* Na3GdBr6 [R-3]: r2SCAN+rVV10 first-step Na extraction capacity 114 mAh/g, Na capacity of the first reduction step 19 mAh/g
* sodium tin oxide Na$_{4}$SnO$_{4}$ [I-4, no. 82]: r2SCAN+rVV10 first-step Na extraction capacity 98 mAh/g, Na capacity of the first reduction step 195 mAh/g